First-principles data

Q: What does r²SCAN, of the electrons alone, at long wavelengths give for ZnCsI3 [P-1, No. 2]?
A: The index of refraction is 1.782 and the Δn is 0.065.

Task: estimate the r²SCAN, of the electrons alone result for AlBS3 [Cc].
Answer: index of refraction 2.322 and Δn 0.070

Q: What does r²SCAN, of the electrons alone, at long wavelengths give for Ac2Zr3O9 [Pmma]?
A: The index of refraction is 2.084 and the Δn is 0.021.

Q: What does r²SCAN, of the electrons alone, at long wavelengths give for NaOH [Imm2, No. 44]?
A: The index of refraction is 1.510 and the Δn is 0.031.
In experiments on NaOH (orthorhombic, Cmcm), the refractive index is 1.47 (at 589 nm, middle principal value).

Task: estimate the r²SCAN, of the electrons alone, at long wavelengths result for RbGeBrCl2 [Pna21, No. 33].
Answer: index of refraction 1.773 and Δn 0.147

Q: What does r²SCAN, of the electrons alone give for ZnLiI5 [P1, No. 1]?
A: The index of refraction is 2.080.

Q: What does r²SCAN, of the electrons alone, at long wavelengths give for Nb2BiLaO8 [P2, No. 3]?
A: The index of refraction is 2.326 and the Δn is 0.213.

Task: estimate the r²SCAN, of the electrons alone, at long wavelengths result for Ti2Ga5NaO12 [Pbam, No. 55].
Answer: index of refraction 2.019 and Δn 0.197

Task: estimate the r²SCAN, of the electrons alone, at long wavelengths result for La3InS6 [Pnn2].
Answer: index of refraction 2.642 and Δn 0.068

Q: What does PBEsol, of the electrons alone give for TiGeO4 [P2/c, No. 13]?
A: The index of refraction is 2.471 and the Δn is 0.131.

Q: What does r²SCAN, of the electrons alone, at long wavelengths give for KTeO3 [Fm-3m, No. 225]?
A: The index of refraction is 2.786 and the Δn is 0.000.

Q: What does r²SCAN, of the electrons alone give for SnCdTl2Te4 [I-42m, No. 121]?
A: The index of refraction is 3.426 and the Δn is 0.161.

Q: What does r²SCAN, of the electrons alone, at long wavelengths give for ordered Mg0.5Cd0.5F2 [Cmc21, No. 36]?
A: The index of refraction is 1.524 and the Δn is 0.056.

Task: estimate the r²SCAN, of the electrons alone, at long wavelengths result for TaMg2N3 [Immm, No. 71].
Answer: index of refraction 2.909 and Δn 0.627

Q: What does r²SCAN, of the electrons alone, at long wavelengths give for Sn2Mg2ScLi [P-4m2, No. 115]?
A: The index of refraction is 3.770 and the Δn is 0.071.

Task: estimate the r²SCAN, of the electrons alone result for CuNa2P [Cmcm, No. 63].
Answer: index of refraction 2.957 and Δn 1.099